Simulation summary

According to PBE0-D3(BJ)/SMD//B3LYP-D4, aqueous Si–N cleavage of the SiF3-NHSi(NH2)3 cluster model of SiN_x with water as the reactant and H3PO4 as the promoter (3 additional explicit water molecules, 1 M etchant, associative mechanism) (remark: this method missed its lab check; ωB97M-V's Si-N barriers are far below those from measured etch rates) has an overall free-energy barrier ΔG‡ (25 °C, largest climb from the reactants or any earlier minimum) of 20.2 kJ/mol and a base-10 logarithm of the per-bond Eyring rate in s⁻¹ at 25 °C and an etchant concentration of 1 mol L⁻¹ of 9.3. According to ωB97M-V/C-PCM//B3LYP-D4, the aqueous cleavage of the Ge-Si bond of GeH(OH)2-SiH3 (a cluster model of SiGe) by acid hydrolysis with H3O⁺ (3 further explicit waters, etchant at 1 mol/L, dissociative path) (remark: this method missed its lab check; probably too high, as the hydronium must stay beside the bond; ωB97M-V's barriers for Ge and SiGe are far above those from measured etch rates) has an overall free-energy barrier ΔG‡ (25 °C, largest climb from the reactants or any earlier minimum) of 211.0 kJ/mol and a base-10 logarithm of the per-bond Eyring rate in s⁻¹ at 25 °C and an etchant concentration of 1 mol L⁻¹ of -24.2. At the LC-ωPBE-D3(BJ)/SMD//B3LYP-D4 level, the aqueous-phase reaction of HF with SiH(SiH3)2-SiH3 (Si cluster model) that breaks the Si-Si bond (4 additional explicit water molecules, 1 M etchant, associative mechanism) (remark: this method missed its lab check) shows an overall free-energy barrier ΔG‡ (25 °C, largest climb from the reactants or any earlier minimum) of 134.5 kJ/mol and a base-10 logarithm of the per-bond Eyring rate in s⁻¹ at 25 °C and an etchant concentration of 1 mol L⁻¹ of -10.8. According to ωB97M-V/SMD//B3LYP-D4, the aqueous cleavage, by acid hydrolysis with H3O⁺, of the Al-O bond of Al(OH)2(H2O)-OSi(OH)3 in a cluster model of aluminum silicate (hydrolysis reaction, 3 additional explicit waters, etchant concentration 1 mol/L) (remark: this method missed its lab check; the metal has fewer neighbors than in many solids, so may react far more easily than its film; the metal may hold too few waters; ωB97M-V's barriers on metals are below measured ones; forms with a further bridge, which can be much lower, were left out) has an overall free-energy barrier ΔG‡ (25 °C, largest climb from the reactants or any earlier minimum) of 47.9 kJ/mol and a base-10 logarithm of the per-bond Eyring rate in s⁻¹ at 25 °C and an etchant concentration of 1 mol L⁻¹ of 4.4.